First-principles data

crystal  case  method  remark  change in oxygen K-edge X-ray absorption onset energy from that of the same atom without the defect [eV]  centre-of-gravity shift of the O K-edge absorption spectrum with respect to the same atom in the defect-free cell [eV]
In-Ga-Zn oxide (amorphous, 2:1:1 metal atomic ratio)  O atom (of a hydroxyl; neighbours Ga at 1.89 Å (which has 4 O), Zn at 2.17 Å (5 O), In at 2.19 Å (5 O); H at 1.012 Å; 1.01 Å from the defect) at interstitial H (charge +1; as a hydroxyl; nearest metals Ga at 2.5 Å, In at 2.6 Å, In at 2.6 Å, Zn at 2.8 Å and In at 2.9 Å)  r2SCAN with half a core hole  such values missed their lab check; a learned potential made the glass  2.48  1.77